DFT results

CsFeZnAs2 [Pmma, orthorhombic] by r²SCAN -> average volume per atom 25.0 Å^3/atom
Cs7Au5O2 [Immm, orthorhombic] by GGA-PBE -> ρ_calc 6.05 g/cm^3, energy relative to competing phases -7 meV atom⁻¹, cohesive energy Ec 2.52 eV per atom
LuCoBeSi [Cmcm] by r²SCAN -> ρ_calc 7.90 g/cm^3, cohesive energy Ec 4.81 eV per atom, DOS at the Fermi level 0.369 per eV per atom
CdCl2-type nickel chloride [R-3m, rhombohedral] by r2SCAN+rVV10 -> formation energy -1.13 eV per atom [measured: formation enthalpy = -305.3 kJ/mol, or -1.055 eV/atom (298 K)]
BaAg2GeS4 [I222, orthorhombic] by r²SCAN -> ρ_calc 4.80 g/cm^3, cohesive energy Ec 3.85 eV per atom [measured: BaAg2GeS4 (tetragonal, I-42m): density = 4.93 g/cm³ (calculated from X-ray cell)]
Cr3F8 [C2/m, monoclinic] by r2SCAN+U -> maximum on-site magnetic moment 3.01 μ_B, saturation magnetization 0.00 T, energy gain of the FM state over the most stable alternative spin configuration -3 meV per magnetic atom
LiCr2Cl6 [C2, monoclinic] by r2SCAN+U -> calculated direct band gap 0.61 eV
FeMo2O4(SO4)2 [P-1, triclinic] by r²SCAN -> ρ_calc 3.36 g/cm^3, energy relative to competing phases 54 meV atom⁻¹, cohesive energy Ec 4.97 eV per atom